Calculated properties

Task: estimate the r2SCAN+D3(BJ) result for xenon in #225 (remark: doubtful: two programs disagree under rVV10).
Answer: volume 61 Å3/atom